First-principles data

Calculations on Al on Zn's site in Sr2ZnP2 (Cmc21) (in the growth that favours it most) with r2SCAN+rVV10 with HSE06 band edges yield an E_form at the VBM (q = +1) of -0.43 eV, an E_form at the VBM (q = 0) of 1.09 eV and an E_form at the VBM (q = -1) of 2.98 eV.

With r2SCAN with HSE06 band edges, we obtain for a H interstitial (H_i) in Li2TaNbO6 (R3, no. 146) (in the growth that favours it most) an E_form at the VBM (q = +1) of -2.56 eV, an E_form at the VBM (q = 0) of 1.65 eV and an E_form at the VBM (q = -1) of 6.30 eV.